First-principles data

[TASK] YCuSe2 in P3m1: computed band gap = 1.85 eV